DFT results

We ran GGA-PBE on the (110) face of Ni3Cu2Al5 intermetallic [P4/mmm] (8.3 Å thin film) and found that its calculated band gap is 0.00 eV. When the (110) surface of rock-salt BaTe [Fm-3m] (12.5 Å film) is calculated with HSE, the calculated band gap is 1.95 eV. When NiCoPt2Ir4Si8 [Cm] is calculated with LDA, the calculated band gap is 0.00 eV. When TiHf2C2O (110) [I4/mmm] (4.5 Å thin film) is calculated with GGA-PBEsol, the calculated band gap is 0.00 eV.